## Sr₄Sm₄Ga₃AlO₁₆ in P4mm, No. 99
rev-vdW-DF2 results
E_form: -2.98 eV/atom

## ThAgPO in C2/m, No. 12
r²SCAN results
volume per atom: 18.1 Å³/atom

## Au in Cmcm
r2SCAN+D4 results
E_form: 0.04 eV/atom

## GdIn3Ga8F36 in P3
r²SCAN results
density: 4.47 g/cc
energy above the convex hull of competing phases: 34 meV per atom
cohesive energy: 4.34 eV/atom

## B1 AlN
r²SCAN results
net spin moment: 0.00 μ_B/atom

## Fe₂Mo₃O₁₂ in Pbcn, No. 60
r2SCANh results
volume per atom: 16.4 Å³/atom

## Li2CaMg4Al2N6 in P-1
r²SCAN results
density: 2.82 g/cc
energy above the convex hull of competing phases: 71 meV per atom
cohesive energy: 4.22 eV/atom

## Ag₁₅B₁₆BrO₃₂ in P1, No. 1
r2SCANh results
calculated band gap in the presence of spin-orbit coupling: 2.57 eV
density: 4.21 g/cc
energy above the convex hull of competing phases: 89 meV per atom

## base-centered orthorhombic (BCO) TiNi, (111) surface, ISPIN = 1
r²SCAN results
E_surf: 2.09 J/m^2

## LuIr₂Ge₂ in P4/nmm, No. 129, (103) surface
r²SCAN results
E_surf: 1.42 J/m^2

## Ca2Ag4Sn3GeCl16 in P1, carriers: holes
HSE06 with spin-orbit coupling where it matters, averaged at 300 K, over all directions results
HSE06 mean hole effective mass mh*: 0.66 mₑ

## NaTa₂In in P4/nmm, No. 129
PBEsol results
E_form: 0.07 eV/atom

## Sr₆Ti₄IrNbV₁₂O₄₈ in P1, No. 1
r²SCAN results
volume per atom: 14.4 Å³/atom

## GeTa₄Te₄ in Ibam, No. 72
r2SCAN+rVV10 results
density: 9.01 g/cc
energy above the convex hull of competing phases: 15 meV per atom
cohesive energy: 5.63 eV/atom
density of states at the Fermi energy: 0.09 per eV per atom

## Mn15O16 in Cmmm
r2SCAN+U results
volume per atom: 11.1 Å³/atom

## CdBe₇Ge₈N₁₆ in P1, No. 1
r2SCANh results
density: 5.29 g/cc
energy above the convex hull of competing phases: 56 meV per atom

## Th₂Co₃ in Cmce, No. 64
r²SCAN results
bulk modulus: 96 GPa

## pyrochlore Lu₂Ge₂O₇ in Fd3̄m, No. 227
a learned potential, on slabs that it relaxed and DFT didn't results
average surface energy of the equilibrium crystal shape from slabs relaxed with a machine-learned potential rather than DFT: 1.91 J/m^2
relative area of the predominant {hkl} family on the equilibrium crystal shape (ECS), from MLIP-optimized slabs without DFT reoptimization: 88 %
equilibrium morphology flatness from MLFF-optimised slabs without DFT re-optimisation: 1
elongation of the Wulff construction from slabs optimized with a machine learning interatomic potential but not with DFT: 1
sphericity of the equilibrium crystal shape from slabs relaxed with a machine-learning potential rather than DFT: 0.94

## CaPb₃ in Pm3̄m, No. 221, (110) surface
r²SCAN results
E_surf: 0.53 J/m^2

## Sc₇HfAg₄Ga₄ in P4̄3m, No. 215
r²SCAN results
modulus of rigidity: 41 GPa
elastic modulus (E): 107 GPa

## Sr₄As₂Te in I4̄2d, No. 122
HSE06 results
calculated Eg^dir: 2.22 eV
calculated band gap in the presence of spin-orbit coupling: 2.10 eV

## PtZr₄C₂Cl₃ in R3̄m, No. 166, (0001) surface, slab: large
RPBE results
E_ads(H) from RPBE: 0.45 eV
E_ads of OH (RPBE): 0.73 eV
H adsorption energy minus OH adsorption energy (RPBE): -0.28 eV

## HgTe in P42/mnm
r2SCAN+rVV10 results
E_form: -0.10 eV/atom
expt.: HgTe (F-43m): formation enthalpy -7.6 kcal/mol (298 K)

## Ag₃Pt₃O₈ in P4₁2₁2, No. 92
r²SCAN results
density: 9.30 g/cc
energy above the convex hull of competing phases: 16 meV per atom
cohesive energy: 3.89 eV/atom

## NiCuBe₂ in Fm3̄m, No. 225, (100) surface, ISPIN = 1
r²SCAN results
E_surf: 2.34 J/m^2

## ordered Mg₀.₇₅Zn₀.₂₅O in Pmn2₁, No. 31
HSE06 results
net spin moment: 0.00 μ_B/atom

## ZnMnO₂ in R3̄m, No. 166
r2SCAN+U results
largest atom-resolved magnetic moment: 4.24 μ_B
magnetization: 0.00 T
energy change from FM to the most stable non-FM ordering: -36 meV per magnetic atom

## Sc5InN5 in P4/mmm
r²SCAN results
calculated Eg: 0.00 eV

## Co2Pt3Ge3 in Pbam
r²SCAN results
volume per atom: 14.9 Å³/atom

## PdW18S35 in P3m1, (10-13) surface
r2SCAN+rVV10 results
remark: may be polar
E_surf: 1.14 J/m^2

## CuNb₂O₆ in P2₁/c, No. 14
r2SCAN+U+rVV10 results
largest atom-resolved magnetic moment: 0.74 μ_B
magnetization: 0.00 T
energy change from FM to the most stable non-FM ordering: -2 meV per magnetic atom

## LaAg₃₅ in P6̄m2, No. 187
LDA results
volume per atom: 16.5 Å³/atom